Computed values

* Nb7B4C4 (No. 71), r²SCAN geometry, a < b < c setting: DFT-HSE06 mean Fermi velocity vF 6.86 ×10⁵ m/s